DFT results

formula; case; method; remark; result
a-In–Ga–Zn–O with cation ratio In:Ga:Zn = 1:1:4; "O atom (bonded to 1 Ga and 2 Zn; 3.08 Å from the defect) at an O vacancy (charge 0; the missing O was bonded to 1 In, 1 Ga and 1 Zn; nearest metals In at 1.9 Å, Zn at 2.0 Å, Ga at 2.0 Å, Zn at 3.2 Å and Zn at 3.3 Å)"; r2SCAN meta-GGA; "such values missed their lab check; a learned potential made the glass; it may ionize in a larger cell"; "nuclear quadrupole coupling constant C_Q of ¹⁷O 5.18 MHz; electric-field-gradient (EFG) asymmetry η 0.55"
amorphous Ga-Zn oxide (Ga:Zn = 1:1); "O atom (bonded to 1 Ga and 2 Zn; 2.94 Å from the defect) at interstitial H (charge +1; as a hydroxyl; nearest metals Zn at 2.4 Å, Zn at 2.4 Å, Zn at 2.5 Å, Ga at 2.6 Å and Ga at 2.7 Å)"; HSE06 on r2SCAN geometries; "such values missed their lab check; a learned potential made the glass; includes a lasting rearrangement of the glass"; nuclear quadrupole coupling constant C_Q of ¹⁷O 5.43 MHz
a-In–Ga–Zn–O with cation ratio In:Ga:Zn = 5:1:3; O atom (bonded to 3 In and 1 Zn at 1.96 to 2.28 Å), quenched structure 1, no defects; r2SCAN meta-GGA; "such values missed their lab check; a learned potential made the glass"; "nuclear quadrupole coupling constant C_Q of ¹⁷O -2.10 MHz; electric-field-gradient (EFG) asymmetry η 0.81"
am-InGaZnO4; "O atom (bonded to 1 In, 2 Ga and 1 Zn; 2.70 Å from the defect) at an O vacancy (charge 0; the missing O was bonded to 1 In, 1 Ga and 1 Zn; nearest metals Zn at 1.6 Å, Ga at 1.9 Å, In at 1.9 Å, Ga at 2.6 Å and Ga at 3.0 Å)"; LAK on r2SCAN geometries; "such values missed their lab check; a learned potential made the glass"; nuclear quadrupole coupling constant C_Q of ¹⁷O -3.58 MHz
amorphous indium zinc oxide with an atomic In:Zn ratio of 1:1; "O atom (bonded to 2 In and 2 Zn; 2.25 Å from the defect) at an O vacancy holding two H (charge +2; as one H on metal and a hydroxyl; the missing O was bonded to 4 In; nearest metals In at 1.9 Å, In at 2.2 Å, In at 2.3 Å, In at 2.3 Å and Zn at 3.5 Å)"; HSE06 on r2SCAN geometries; "such values missed their lab check; a learned potential made the glass"; nuclear quadrupole coupling constant C_Q of ¹⁷O 4.59 MHz
amorphous In-Ga oxide (In:Ga = 3:1); "O atom (bonded to 2 In and 1 Ga; 2.70 Å from the defect) at an O vacancy holding two H (charge 0; as two H on metals; the missing O was bonded to 2 In and 2 Ga; nearest metals Ga at 2.1 Å, In at 2.1 Å, Ga at 2.2 Å, In at 2.5 Å and Ga at 3.3 Å)"; r2SCAN meta-GGA; "such values missed their lab check; a learned potential made the glass"; "nuclear quadrupole coupling constant C_Q of ¹⁷O 4.56 MHz; electric-field-gradient (EFG) asymmetry η 0.84"
amorphous In-Ga-Zn oxide (In:Ga:Zn = 1:2:1); O atom (bonded to 1 In, 1 Ga and 1 Zn at 1.86 to 2.15 Å), defect-free, quenched sample 1; LAK on r2SCAN geometries; "such values missed their lab check; a learned potential made the glass"; nuclear quadrupole coupling constant C_Q of ¹⁷O 5.43 MHz
amorphous In-Ga-Zn oxide (In:Ga:Zn = 3:1:2); O atom (bonded to 3 In and 1 Zn at 2.10 to 2.19 Å), defect-free, quenched sample 3; LAK on r2SCAN geometries; "such values missed their lab check; a learned potential made the glass"; nuclear quadrupole coupling constant C_Q of ¹⁷O -1.20 MHz
amorphous Ga-Zn oxide (Ga:Zn = 1:2); O atom (bonded to 3 Ga at 1.87 to 1.94 Å), defect-free, quenched sample 1; HSE06 on r2SCAN geometries; "such values missed their lab check; a learned potential made the glass"; nuclear quadrupole coupling constant C_Q of ¹⁷O 4.47 MHz
amorphous indium gallium oxide with an atomic In:Ga ratio of 2:1; O atom (bonded to 2 In and 2 Ga at 1.83 to 2.50 Å), quenched structure 2, no defects; LAK on r2SCAN geometries; "such values missed their lab check; a learned potential made the glass"; nuclear quadrupole coupling constant C_Q of ¹⁷O -2.98 MHz
amorphous indium zinc oxide with an atomic In:Zn ratio of 1:5; "O atom (bonded to 4 Zn; 2.74 Å from the defect) at interstitial H (charge -1; as a hydroxyl; nearest metals Zn at 2.3 Å, Zn at 2.3 Å, Zn at 2.6 Å, Zn at 2.7 Å and Zn at 2.9 Å)"; r2SCAN meta-GGA; "such values missed their lab check; a learned potential made the glass; it may ionize in a larger cell; metals trap two of the electrons, and in HSE06 such forms are almost never as stable as charge +1"; "nuclear quadrupole coupling constant C_Q of ¹⁷O -2.39 MHz; electric-field-gradient (EFG) asymmetry η 0.64"
amorphous gallium zinc oxide with an atomic Ga:Zn ratio of 2:1; "O atom (bonded to 2 Ga and 2 Zn; 3.00 Å from the defect) at an O vacancy (charge 0; the missing O was bonded to 2 Ga and 1 Zn; nearest metals Ga at 1.5 Å, Ga at 1.7 Å, Zn at 2.2 Å, Ga at 3.2 Å and Ga at 3.3 Å)"; r2SCAN meta-GGA; "such values missed their lab check; a learned potential made the glass"; "nuclear quadrupole coupling constant C_Q of ¹⁷O -3.34 MHz; electric-field-gradient (EFG) asymmetry η 0.34"
a-In–Ga–Zn–O with cation ratio In:Ga:Zn = 2:1:1; "O atom (bonded to 2 In and 2 Zn; to 2 In and 1 Zn without the defect; 3.32 Å from the defect) at interstitial H (charge -1; as a hydroxyl; nearest metals In at 2.5 Å, In at 2.7 Å, Zn at 2.8 Å, Zn at 2.8 Å and In at 2.9 Å)"; LAK on r2SCAN geometries; "such values missed their lab check; a learned potential made the glass; the structure isn't a minimum in HSE06; metals trap two of the electrons, and in HSE06 such forms are almost never as stable as charge +1; includes a lasting rearrangement of the glass"; nuclear quadrupole coupling constant C_Q of ¹⁷O -1.61 MHz
am-Ga2O3; "O atom (bonded to 4 Ga; to 3 Ga without the defect; 2.28 Å from the defect) at an O vacancy holding two H (charge +2; as one H on metal and a hydroxyl; the missing O was bonded to 3 Ga; nearest metals Ga at 1.8 Å, Ga at 1.9 Å, Ga at 2.2 Å, Ga at 2.8 Å and Ga at 2.9 Å)"; r2SCAN meta-GGA; "such values missed their lab check; a learned potential made the glass"; "nuclear quadrupole coupling constant C_Q of ¹⁷O -3.84 MHz; electric-field-gradient (EFG) asymmetry η 0.81"
a-In–Ga–Zn–O with cation ratio In:Ga:Zn = 4:2:3; "O atom (bonded to 4 Zn; 3.37 Å from the defect) at an O vacancy holding one H (charge -1; as H on metal; the missing O was bonded to 1 In, 1 Ga and 1 Zn; nearest metals Zn at 1.8 Å, In at 1.8 Å, In at 2.8 Å, In at 2.9 Å and Ga at 3.1 Å)"; r2SCAN meta-GGA; "such values missed their lab check; a learned potential made the glass; metals trap two of the electrons, and in HSE06 such forms are almost never as stable as charge +1"; "nuclear quadrupole coupling constant C_Q of ¹⁷O -3.10 MHz; electric-field-gradient (EFG) asymmetry η 0.48"
a-In–Ga–Zn–O with cation ratio In:Ga:Zn = 5:1:6; "O atom (bonded to 1 In, 1 Ga and 2 Zn; 2.49 Å from the defect) at interstitial H (charge -1; as H on metal; nearest metals Zn at 1.7 Å, Zn at 1.8 Å, In at 2.6 Å, In at 2.9 Å and Ga at 3.0 Å)"; r2SCAN meta-GGA; "such values missed their lab check; a learned potential made the glass; usually not the lowest form at this charge"; "nuclear quadrupole coupling constant C_Q of ¹⁷O -2.65 MHz; electric-field-gradient (EFG) asymmetry η 0.87"
amorphous indium zinc oxide with an atomic In:Zn ratio of 2:1; "O atom (bonded to 2 In and 2 Zn; 2.78 Å from the defect) at an O vacancy holding two H (charge +2; as one H on metal and a hydroxyl; the missing O was bonded to 2 In and 2 Zn; nearest metals In at 2.0 Å, Zn at 2.1 Å, In at 2.7 Å, Zn at 3.3 Å and Zn at 3.4 Å)"; r2SCAN meta-GGA; "such values missed their lab check; a learned potential made the glass"; "nuclear quadrupole coupling constant C_Q of ¹⁷O -2.07 MHz; electric-field-gradient (EFG) asymmetry η 0.71"
a-In–Ga–Zn–O with cation ratio In:Ga:Zn = 1:4:1; "O atom (bonded to 2 Ga and 1 Zn; to 1 In, 1 Ga and 2 Zn without the defect; 3.51 Å from the defect) at an O vacancy holding one H (charge +1; as H on metal; the missing O was bonded to 1 In and 2 Ga; nearest metals Zn at 2.0 Å, In at 2.3 Å, Ga at 2.7 Å, Ga at 3.1 Å and Ga at 3.4 Å)"; LAK on r2SCAN geometries; "such values missed their lab check; a learned potential made the glass; includes a lasting rearrangement of the glass"; nuclear quadrupole coupling constant C_Q of ¹⁷O -5.68 MHz
a-In–Ga–Zn–O with cation ratio In:Ga:Zn = 4:1:1; "O atom (bonded to 2 In and 1 Ga; to 2 In and 2 Ga without the defect; 2.51 Å from the defect) at an O vacancy holding one H (charge -1; as H on metal; the missing O was bonded to 2 In and 1 Ga; nearest metals In at 1.7 Å, In at 1.8 Å, In at 2.1 Å, In at 3.0 Å and In at 3.6 Å)"; LAK on r2SCAN geometries; "such values missed their lab check; a learned potential made the glass; it may ionize in a larger cell; metals trap two of the electrons, and in HSE06 such forms are almost never as stable as charge +1"; nuclear quadrupole coupling constant C_Q of ¹⁷O 4.27 MHz
amorphous indium zinc oxide with an atomic In:Zn ratio of 1:3; "O atom (bonded to 2 In and 2 Zn; to 3 In and 2 Zn without the defect; 3.80 Å from the defect) at interstitial H (charge -1; as a hydroxyl; nearest metals Zn at 2.2 Å, Zn at 2.4 Å, Zn at 2.4 Å, In at 2.6 Å and Zn at 2.7 Å)"; HSE06 on r2SCAN geometries; "such values missed their lab check; a learned potential made the glass; it may ionize in a larger cell; metals trap two of the electrons, and in HSE06 such forms are almost never as stable as charge +1; includes a lasting rearrangement of the glass"; nuclear quadrupole coupling constant C_Q of ¹⁷O -1.83 MHz
a-In–Ga–Zn–O with cation ratio In:Ga:Zn = 1:1:2; "O atom (bonded to 2 In and 1 Ga; 3.99 Å from the defect) at an O vacancy holding one H (charge -1; as H on metal; the missing O was bonded to 1 In and 2 Zn; nearest metals Zn at 1.6 Å, Zn at 1.9 Å, In at 2.0 Å, Zn at 3.0 Å and Zn at 3.1 Å)"; LAK on r2SCAN geometries; "such values missed their lab check; a learned potential made the glass; it may ionize in a larger cell; metals trap two of the electrons, and in HSE06 such forms are almost never as stable as charge +1"; nuclear quadrupole coupling constant C_Q of ¹⁷O 4.69 MHz
a-In–Ga–Zn–O with cation ratio In:Ga:Zn = 2:1:2; "O atom (bonded to 1 Ga and 3 Zn; 3.00 Å from the defect) at an O vacancy holding two H (charge +2; as one H on metal and a hydroxyl; the missing O was bonded to 1 In, 1 Ga and 2 Zn; nearest metals Zn at 1.8 Å, Zn at 2.0 Å, Ga at 2.2 Å, In at 2.9 Å and Zn at 3.3 Å)"; LAK on r2SCAN geometries; "such values missed their lab check; a learned potential made the glass"; nuclear quadrupole coupling constant C_Q of ¹⁷O 2.50 MHz
a-In–Ga–Zn–O with cation ratio In:Ga:Zn = 1:3:2; "O atom (bonded to 3 Ga; 2.09 Å from the defect) at an O vacancy holding one H (charge -1; as H on metal; the missing O was bonded to 1 Ga and 3 Zn; nearest metals Ga at 1.6 Å, Zn at 1.6 Å, Ga at 2.0 Å, Ga at 3.2 Å and Ga at 3.3 Å)"; HSE06 on r2SCAN geometries; "such values missed their lab check; a learned potential made the glass; it may ionize in a larger cell; metals trap two of the electrons, and in HSE06 such forms are almost never as stable as charge +1"; nuclear quadrupole coupling constant C_Q of ¹⁷O 5.24 MHz
amorphous indium gallium oxide with an atomic In:Ga ratio of 1:1; O atom (bonded to 1 In and 2 Ga at 1.83 to 2.11 Å), quenched structure 4, no defects; LAK on r2SCAN geometries; "such values missed their lab check; a learned potential made the glass"; nuclear quadrupole coupling constant C_Q of ¹⁷O 2.48 MHz